Calculated properties

Q: What does r2SCAN meta-GGA give for ZrNbRh6 [P63/mmc]?
A: The electric field gradient Vzz at Zr is -0.71 ×10²¹ V/m², the zirconium electric field gradient (EFG) asymmetry parameter is 0.00, the modulus of the zirconium nuclear quadrupole coupling e²Qq/h is 3.02 MHz, the maximum zirconium nuclear quadrupole resonance (NQR) frequency is 0.905 MHz, the electric field gradient Vzz at Nb is -2.79 ×10²¹ V/m² and the niobium electric field gradient (EFG) asymmetry parameter is 0.00.

Task: estimate the r2SCAN+rVV10 result for RbNa₂I₃ [Immm].
Answer: me* (DOS) 0.32 m0, electron effective density of states (Nc) at 300 K 4.6e+18 cm⁻³, E_CB2 − E_CB1 1.37 eV, hole eff. mass 1.5 m0, density of states effective mass of holes 3.2 m0 and effective density of states at the valence band edge at 300 K 1.4e+20 cm⁻³

Task: estimate the r2SCAN meta-GGA result for CaPd₂Cu₃ [P6/mmm].
Answer: Pd 4d orbital occupancy per atom 9.6, occupied Pd 4d band center relative to the Fermi level -2.82 eV, Cu 3d orbital occupancy per atom 9.8 and occupied Cu 3d band center relative to the Fermi level -2.62 eV

Task: estimate the r2SCAN meta-GGA result for Y₄PdZn₂Al [R3̄m].
Answer: bulk elastic modulus 72 GPa

Task: estimate the r2SCAN+U result for Ce₃CmV₄O₁₆ [C222].
Answer: average Bader volume of Ce 17.0 Å^3, average Bader volume of Cm 16.6 Å^3, average Bader volume of V 7.5 Å^3 and average Bader volume of O 15.9 Å^3

Q: What does r2SCAN meta-GGA give for TiMnPd14 [P4/mmm]?
A: The electric field gradient Vzz at Ti is -1.11 ×10²¹ V/m², the titanium electric field gradient (EFG) asymmetry parameter is 0.00, the modulus of the titanium nuclear quadrupole coupling e²Qq/h is 6.63 MHz, the maximum titanium nuclear quadrupole resonance (NQR) frequency is 1.42 MHz, the electric field gradient Vzz at Mn is -0.05 ×10²¹ V/m² and the manganese electric field gradient (EFG) asymmetry parameter is 0.00.

Q: What does r2SCAN+rVV10 give for La4OsBr4 [C2/c]?
A: The convex hull distance ΔE_hull is 44 meV/atom, the cohesive energy of the solid is 4.96 eV atom⁻¹, the ρ is 6.00 g/cm³ and the E_form (SOC) is -1.463 eV atom⁻¹.

Task: estimate the r2SCAN meta-GGA result for Y₈P₄Se₃S [R3̄m].
Answer: shortest Y–P bond length 2.77 Å, shortest Y–S bond length 2.90 Å and shortest Y–Se bond length 2.93 Å